With r2SCAN, we obtain for the BiScRuO6(10-12) surface (space group No. 163) (terminated by 2 O over O) a moment within spheres of topmost atoms (Ru) of 0.43 μB.